Crystal; Symmetry; Functional; Average volume per atom [Å³/atom]
orthorhombic Ga2MgO6Sn; Pna21; DFT-r2SCAN; 11